Calculated properties

## LiZr3Se6 (P-3m1)
r2SCAN+rVV10 results
unscreened plasma energy of free electrons: 2.51 eV
least unscreened plasma energy over polarisations: 0.42 eV
lowest plasmon: 0.89 eV
interband onset: 0.33 eV
width of clear window above plasmon: 0.53 eV
sunlight absorbed by an opaque piece: 66 %

## CaMg2Rh2 (P4/mbm)
DFT (r2SCAN) results
unscreened plasma energy of free electrons: 4.25 eV
least unscreened plasma energy over polarisations: 3.69 eV
lowest plasmon: 10.03 eV
plasmonic quality −ε1/ε2 at 633 nm: 0.34
sunlight absorbed by an opaque piece: 39 %
daylight through a 10 nm film: 34 %

## KEuAg2Te4 (P4mm)
r2SCAN+rVV10 results
states at Fermi level with spin-orbit coupling: 0.53 per eV per atom

## SrIn4 (C2/m)
DFT (r2SCAN) results
colour CIELAB (L*): 83
colour CIELAB (a*): 1
colour CIELAB (b*): -4
colour CIELAB (C*): 4

## Cs2PbMgI6 (Fm-3m)
hybrid DFT (HSE06) results
calculated band gap: 2.80 eV

## Cd(SH)Br (P6_3mc)
r2SCAN+rVV10 shifted to the HSE06 gap results
refractive index at 589 nm (across c): 2.12
refractive index at 589 nm (along c): 2.05

## BaIrH5 (Pna21)
DFT (r2SCAN) results
mean Bader charge (Ba): 1.53 e
mean Bader charge (Ir): 0.17 e
mean Bader charge (H): -0.34 e

## SnB5O7F3 (Cmc2_1)
DFT (r2SCAN) results
hydrostatic bulk modulus: 37.0 GPa

## KLiThBr6 (P-31c)
r2SCAN+rVV10 results
field gradient Vzz (K): -0.134 ×10²¹ V/m²
field gradient's asymmetry (K): 0.00
quadrupole coupling size (K): 0.196 MHz
highest NQR line (K): 0.098 MHz
field gradient Vzz (Li): -0.011 ×10²¹ V/m²
field gradient's asymmetry (Li): 0.00

## AgBi4F13 (I-4)
r2SCAN shifted to the HSE06 gap results
refractive index at long wavelengths: 1.78
electronic permittivity: 3.18
refractive index at 589 nm: 1.81
birefringence at long wavelengths: 0.010
birefringence at 589 nm: 0.011
Abbe number: 48

## TlIn4Br5 (Immm)
r2SCAN+rVV10 results
energy above hull: 68 meV/atom
cohesive energy: 2.75 eV/atom
density: 5.00 g/cm³
formation energy with spin-orbit coupling: -0.692 eV/atom

## Ca2Cu15Ga2 (R-3m)
DFT (r2SCAN) results
electrons per atom (filled shells, Cu 3d): 9.8
band centre from the Fermi level (filled shells, Cu 3d): -3.08 eV
electrons per atom (filled shells, Ga 4s): 1.4
band centre from the Fermi level (filled shells, Ga 4s): -6.50 eV
electrons per atom (filled shells, Ga 4p): 2.7
band centre from the Fermi level (filled shells, Ga 4p): -3.93 eV

## YNi3ZnAl (P2/m)
DFT (r2SCAN) results
permittivity at 633 nm (ε1): -6.9
permittivity at 633 nm (ε2): 16

## Nb2SnC (C2/m)
DFT (r2SCAN) results
states at Fermi level with spin-orbit coupling: 0.48 per eV per atom

## Cu6Au8Ga (R-3)
DFT (r2SCAN) results
plasma frequency: 6.28 eV
rms Fermi velocity: 9.08 ×10⁵ m/s
resistivity times mean free path: 11.9 ×10⁻¹⁶ Ω m²
lowest plasma frequency: 5.63 eV
highest plasma frequency: 6.58 eV
resistivity times mean free path along best axis: 10.9 ×10⁻¹⁶ Ω m²

## BaSrMg2 (P4/mmm)
DFT (r2SCAN) results
colour CIELAB (L*): 79
colour CIELAB (a*): -5
colour CIELAB (b*): 0.00
colour CIELAB (C*): 5